{"formula": "Cd4BeS5", "sg": "I-4", "case": "holes", "xc": "r2SCAN + spin-orbit coupling", "Seebeck coefficient at 900 K (doping 1e+18 per cm³) [μV/K]": 756, "Seebeck coefficient at 900 K (doping 1e+19 per cm³) [μV/K]": 558, "Seebeck coefficient at 900 K (doping 1e+20 per cm³) [μV/K]": 361, "Seebeck coefficient at 900 K (doping 1e+21 per cm³) [μV/K]": 171}
{"formula": "orthorhombic C2CaO4", "sg": "Pmna, No. 53", "case": "electrons", "xc": "r2SCAN + spin-orbit coupling", "Seebeck coefficient at 900 K (doping 1e+18 per cm³) [μV/K]": -791, "Seebeck coefficient at 900 K (doping 1e+19 per cm³) [μV/K]": -592, "Seebeck coefficient at 900 K (doping 1e+20 per cm³) [μV/K]": -394, "Seebeck coefficient at 900 K (doping 1e+21 per cm³) [μV/K]": -189}
{"formula": "trigonal Ag6ClF3Mo2O7", "sg": "P3m1, No. 156", "case": "holes", "xc": "r2SCAN + spin-orbit coupling", "Seebeck coefficient at 900 K (doping 1e+18 per cm³) [μV/K]": 766, "Seebeck coefficient at 900 K (doping 1e+19 per cm³) [μV/K]": 567, "Seebeck coefficient at 900 K (doping 1e+20 per cm³) [μV/K]": 369, "Seebeck coefficient at 900 K (doping 1e+21 per cm³) [μV/K]": 173}
{"formula": "cubic PdSiSr", "sg": "P213, No. 198", "case": "holes", "xc": "r2SCAN + spin-orbit coupling", "remark": "The undoped crystal's own electrons and holes change the coefficient by 10 μV/K or more up to 10²¹ per cm³ at 300 K, up to 10²¹ at 600 K and up to 10²¹ at 900 K, and the second set's often at heavier doping and lower temperature too. Those values hang on the overlap, and on giving electrons and holes the same relaxation time. HSE06 gives these bands no gap", "Seebeck coefficient at 900 K (doping 1e+18 per cm³) [μV/K]": 28, "Seebeck coefficient at 900 K (doping 1e+19 per cm³) [μV/K]": 28, "Seebeck coefficient at 900 K (doping 1e+20 per cm³) [μV/K]": 28, "Seebeck coefficient at 900 K (doping 1e+21 per cm³) [μV/K]": 29}
{"formula": "orthorhombic CaGe2Pt", "sg": "Immm, No. 71", "case": "electrons", "xc": "HSE06 + spin-orbit coupling", "Seebeck coefficient at 900 K (doping 1e+18 per cm³) [μV/K]": -9, "Seebeck coefficient at 900 K (doping 1e+19 per cm³) [μV/K]": -9, "Seebeck coefficient at 900 K (doping 1e+20 per cm³) [μV/K]": -9, "Seebeck coefficient at 900 K (doping 1e+21 per cm³) [μV/K]": -5}
{"formula": "trigonal CdO6Sb2", "sg": "P-31m, No. 162", "case": "electrons", "xc": "r2SCAN + spin-orbit coupling", "Seebeck coefficient at 900 K (doping 1e+18 per cm³) [μV/K]": -468, "Seebeck coefficient at 900 K (doping 1e+19 per cm³) [μV/K]": -274, "Seebeck coefficient at 900 K (doping 1e+20 per cm³) [μV/K]": -108}
{"formula": "2H-GeSi", "case": "holes", "xc": "HSE06 + spin-orbit coupling", "Seebeck coefficient at 900 K (doping 1e+18 per cm³) [μV/K]": 379, "Seebeck coefficient at 900 K (doping 1e+19 per cm³) [μV/K]": 356, "Seebeck coefficient at 900 K (doping 1e+20 per cm³) [μV/K]": 183}
{"formula": "orthorhombic BaMg2O7Ti2", "sg": "Imm2, No. 44", "case": "electrons", "xc": "r2SCAN + spin-orbit coupling", "Seebeck coefficient at 900 K (doping 1e+18 per cm³) [μV/K]": -783, "Seebeck coefficient at 900 K (doping 1e+19 per cm³) [μV/K]": -584, "Seebeck coefficient at 900 K (doping 1e+20 per cm³) [μV/K]": -386, "Seebeck coefficient at 900 K (doping 1e+21 per cm³) [μV/K]": -187}
{"formula": "rhombohedral HNSr2", "sg": "R-3m, No. 166", "case": "holes", "xc": "HSE06 + spin-orbit coupling", "remark": "The holes are so heavy that they may hop rather than move in bands, which the calculation assumes", "Seebeck coefficient at 900 K (doping 1e+18 per cm³) [μV/K]": 979, "Seebeck coefficient at 900 K (doping 1e+19 per cm³) [μV/K]": 782, "Seebeck coefficient at 900 K (doping 1e+20 per cm³) [μV/K]": 583, "Seebeck coefficient at 900 K (doping 1e+21 per cm³) [μV/K]": 385}
{"formula": "MgCdSi2As4", "sg": "I-4", "case": "holes", "xc": "r2SCAN + spin-orbit coupling", "Seebeck coefficient at 900 K (doping 1e+18 per cm³) [μV/K]": 706, "Seebeck coefficient at 900 K (doping 1e+19 per cm³) [μV/K]": 509, "Seebeck coefficient at 900 K (doping 1e+20 per cm³) [μV/K]": 320, "Seebeck coefficient at 900 K (doping 1e+21 per cm³) [μV/K]": 154}
{"formula": "monoclinic Mg5O6Zn", "sg": "C2/m, No. 12", "case": "holes", "xc": "r2SCAN + spin-orbit coupling", "Seebeck coefficient at 900 K (doping 1e+18 per cm³) [μV/K]": 791, "Seebeck coefficient at 900 K (doping 1e+19 per cm³) [μV/K]": 593, "Seebeck coefficient at 900 K (doping 1e+20 per cm³) [μV/K]": 397, "Seebeck coefficient at 900 K (doping 1e+21 per cm³) [μV/K]": 217}
{"formula": "2H-CuO2Y", "sg": "P63/mmc, No. 194", "case": "electrons", "xc": "r2SCAN + spin-orbit coupling", "Seebeck coefficient at 900 K (doping 1e+18 per cm³) [μV/K]": -736, "Seebeck coefficient at 900 K (doping 1e+19 per cm³) [μV/K]": -538, "Seebeck coefficient at 900 K (doping 1e+20 per cm³) [μV/K]": -342, "Seebeck coefficient at 900 K (doping 1e+21 per cm³) [μV/K]": -162}
{"formula": "tetragonal Ag3CuIn4Te8", "sg": "P-4, No. 81", "case": "electrons", "xc": "r2SCAN + spin-orbit coupling", "remark": "The undoped crystal's own electrons and holes change the coefficient by 10 μV/K or more up to 10¹⁸ per cm³ at 600 K and up to 10¹⁸ at 900 K, and the second set's often at heavier doping and lower temperature too. Those values hang on the gap, and on giving electrons and holes the same relaxation time. r2SCAN usually makes a gap too narrow. HSE06 gives these bands a gap of 0.77 eV", "Seebeck coefficient at 900 K (doping 1e+18 per cm³) [μV/K]": -180, "Seebeck coefficient at 900 K (doping 1e+19 per cm³) [μV/K]": -152, "Seebeck coefficient at 900 K (doping 1e+20 per cm³) [μV/K]": -110}
{"formula": "tetragonal AsBaNSr2", "sg": "P4/mmm, No. 123", "case": "holes", "xc": "HSE06 + spin-orbit coupling", "Seebeck coefficient at 900 K (doping 1e+18 per cm³) [μV/K]": -8, "Seebeck coefficient at 900 K (doping 1e+19 per cm³) [μV/K]": 362, "Seebeck coefficient at 900 K (doping 1e+20 per cm³) [μV/K]": 242, "Seebeck coefficient at 900 K (doping 1e+21 per cm³) [μV/K]": 114}
{"formula": "BiCdO2Cl", "sg": "P21/m", "case": "holes", "xc": "r2SCAN + spin-orbit coupling", "Seebeck coefficient at 900 K (doping 1e+18 per cm³) [μV/K]": 823, "Seebeck coefficient at 900 K (doping 1e+19 per cm³) [μV/K]": 625, "Seebeck coefficient at 900 K (doping 1e+20 per cm³) [μV/K]": 427, "Seebeck coefficient at 900 K (doping 1e+21 per cm³) [μV/K]": 234}
{"formula": "orthorhombic BaNb2O6", "sg": "Pmma, No. 51", "case": "electrons", "xc": "r2SCAN + spin-orbit coupling", "Seebeck coefficient at 900 K (doping 1e+18 per cm³) [μV/K]": -673, "Seebeck coefficient at 900 K (doping 1e+19 per cm³) [μV/K]": -475, "Seebeck coefficient at 900 K (doping 1e+20 per cm³) [μV/K]": -278, "Seebeck coefficient at 900 K (doping 1e+21 per cm³) [μV/K]": -102}